LC-ωPBE-D3(BJ)/SMD//B3LYP-D4 run on OH⁻-induced cleavage of the Si-C bond of SiF3-CH2NH2 in water (cluster model of an as-deposited or plasma-treated low-k film), 3 further explicit waters, etchant at 1 mol/L, associative path (remark: this method missed its lab check; the change with temperature is unreliable) finished: per-bond log10 TST rate (rate in s⁻¹) for 1 M etchant at T = 80 °C = -4.7
PBE0-D3(BJ)/SMD//B3LYP-D4 run on the aqueous cleavage of the B-O bond of BF2-OSi(OH)3 (a cluster model of borosilicate glass) by H2PO4⁻, 3 further explicit waters, etchant at 1 mol/L, associative path (remark: this method missed its lab check; the change with temperature is unreliable; rough, as its top isn't a saddle) finished: per-bond log10 TST rate (rate in s⁻¹) for 1 M etchant at T = 80 °C = 2.2, per-bond log10 TST rate (rate in s⁻¹) for 1 M etchant at T = 160 °C = 4.4
DLPNO-CCSD(T)/CBS//B3LYP-D4 plus ωB97M-V/SMD solvation run on wet-etch reaction in which aqueous HF2⁻ breaks the Si-Si bond of silicon modeled as a Si(SiH3)(OH)2-SiH3 cluster, 2 further explicit waters, etchant at 1 mol/L, associative path (remark: this method missed its lab check; the change with temperature is unreliable) finished: per-bond log10 TST rate (rate in s⁻¹) for 1 M etchant at T = 80 °C = 2.7
r2SCAN-D4/SMD//B3LYP-D4 run on the aqueous cleavage of the Si-O bond of Si(OH)3-OPO(OH)2 (a cluster model of phosphosilicate glass) by HF with H3PO4, 3 further explicit waters, etchant at 1 mol/L, its parts already together, associative path (remark: this method missed its lab check; the change with temperature is unreliable) finished: log10(k_Eyring/s⁻¹) per bond at 80 °C with 1 mol/L pre-associated etchant = 7.1, log10(k_Eyring/s⁻¹) per bond at 160 °C with 1 mol/L pre-associated etchant = 6.6
ωB97M-V/C-PCM//B3LYP-D4 run on the aqueous cleavage of the Si-N bond of Si(OH)3-NHSi(OH)3 (a cluster model of silicon nitride) by HF with HCl, 3 further explicit waters, etchant at 1 mol/L, its parts already together, associative path (remark: this method missed its lab check; the change with temperature is unreliable; ωB97M-V's Si-N barriers are far below those from measured etch rates) finished: log10(k_Eyring/s⁻¹) per bond at 80 °C with 1 mol/L pre-associated etchant = 10.5
r2SCAN-D4/SMD//B3LYP-D4 run on aqueous cleavage of the Si-O bond of Si(OH)3-OCH3 (a cluster model of deposited SiO2) by water (helped by H3PO4), 3 further explicit waters, etchant at 1 mol/L, associative path (remark: this method missed its lab check; the change with temperature is unreliable) finished: per-bond log10 TST rate (rate in s⁻¹) for 1 M etchant at T = 80 °C = 2.6, per-bond log10 TST rate (rate in s⁻¹) for 1 M etchant at T = 160 °C = 2.4
LC-ωPBE-D3(BJ)/SMD//B3LYP-D4 run on Si–N bond-breaking reaction between OH⁻ and Si(NH2)2-NH in the Si3N4 model ring Si(NH2)2NH(SiH2NH)3 under aqueous conditions, 3 further explicit waters, etchant at 1 mol/L, associative path (remark: this method missed its lab check; the change with temperature is unreliable; ωB97M-V's Si-N barriers are far below those from measured etch rates) finished: per-bond log10 TST rate (rate in s⁻¹) for 1 M etchant at T = 80 °C = 0.5
r2SCAN-D4/SMD//B3LYP-D4 run on the aqueous cleavage of the Ge-Ge bond of GeH2(OH)-GeH3 (a cluster model of germanium) by water (helped by H3PO4), 3 further explicit waters, etchant at 1 mol/L, direct path with no adduct (remark: this method missed its lab check; the change with temperature is unreliable; ωB97M-V's barriers for Ge and SiGe are far above those from measured etch rates) finished: per-bond log10 TST rate (rate in s⁻¹) for 1 M etchant at T = 80 °C = -10.2, per-bond log10 TST rate (rate in s⁻¹) for 1 M etchant at T = 160 °C = -7.8
ωB97M-V/C-PCM//B3LYP-D4 run on aqueous etch step in which HF2⁻ breaks the Si-O bond of the Sn-silicate cluster SiF3-OSn(OH)3, 3 further explicit waters, etchant at 1 mol/L, associative path (remark: this method missed its lab check; the change with temperature is unreliable; another path, with a much lower barrier, may be taken instead; the metal has fewer neighbors than in many solids, so may react far more easily than its film; the metal may hold too few waters; forms with a further bridge, which can be much lower, were left out) finished: per-bond log10 TST rate (rate in s⁻¹) for 1 M etchant at T = 80 °C = 8.6
PBE0-D3(BJ)/SMD//B3LYP-D4 run on breaking of the germanium-hydrogen bond in GeH2(SiH3)-H (a molecular model of SiGe) by the F⁻ ion in water, 3 further explicit waters, etchant at 1 mol/L, direct path with no adduct (remark: this method missed its lab check; ωB97M-V's barriers for Ge and SiGe are far above those from measured etch rates) finished: per-bond log10 TST rate (rate in s⁻¹) for 1 M etchant at T = 25 °C = -15.5
LC-ωPBE-D3(BJ)/SMD//B3LYP-D4 run on aqueous etching of the Si-C bond of SiF3-CH2SiH3, a cluster model of SiC or SiCO, by a pair of HF molecules, 3 further explicit waters, etchant at 1 mol/L, its parts already together, associative path (remark: this method missed its lab check; the change with temperature is unreliable) finished: log10(k_Eyring/s⁻¹) per bond at 80 °C with 1 mol/L pre-associated etchant = -9.9
LC-ωPBE-D3(BJ)/SMD//B3LYP-D4 run on aqueous Y(OH)F(H2O)-OY(OH)2(H2O) + HCl reaction (Y–O cleavage, Y2O3 cluster model), 3 further explicit waters, etchant at 1 mol/L, its parts already together, a path on which the metal first binds the new group (remark: this method missed its lab check; the change with temperature is unreliable; the metal has fewer neighbors than in many solids, so may react far more easily than its film; the metal may hold too few waters; ωB97M-V's barriers on metals are below measured ones; forms with a further bridge, which can be much lower, were left out) finished: log10(k_Eyring/s⁻¹) per bond at 80 °C with 1 mol/L pre-associated etchant = 5.9